crystal & system & theory & remark & result \\
\hline
amorphous HfO2 with 6.7 OH per nm² & reaction CoCp(CO)2 → Co(C5H5)(CO)* + CO (CoCp(CO)2 = dicarbonyl(cyclopentadienyl)cobalt), 1.19 nm² cell, gas at 10 Pa & transition-state theory on rev-vdW-DF2//r2SCAN+rVV10 & this method missed its lab check on sticking probabilities; a higher saddle may lie on the way; one patch of a glass that a learned potential made; other bonds change too; the saddle may be that of another motion & log10 of the site-normalised net rate (s⁻¹) at 150 °C, parallel reactions not considered -12.1; log10 of the site-normalised net rate (s⁻¹) at 250 °C, parallel reactions not considered -10.0; log10 of the site-normalised net rate (s⁻¹) at 350 °C, parallel reactions not considered -8.5; log10 of the site-normalised net rate (s⁻¹) at 450 °C, parallel reactions not considered -7.4 \\
clean TiN(100) surface & reaction Ru(EtCp)2 → C14H17Ru* + H* (by C-H scission, on the surface's metal atoms; Ru(EtCp)2 = bis(ethylcyclopentadienyl)ruthenium) at a full inhibitor layer of (dimethylamino)dimethyl(octyl)silane (bound by SiMe2(nOct)(NMe2) → SiC12H28N* + ½ H2; 1.1 per nm²), 10 Pa gas pressure, 1.78 nm² cell & transition-state theory on optB88-vdW//r2SCAN+rVV10 & not checked against measurements; assumes that the H is carried off; its electronic state is in doubt; with estimated vibrations & log10 of the site-normalised net rate (s⁻¹) at 150 °C, parallel reactions not considered -11.4; log10 of the site-normalised net rate (s⁻¹) at 250 °C, parallel reactions not considered -9.4; log10 of the site-normalised net rate (s⁻¹) at 350 °C, parallel reactions not considered -8.1 \\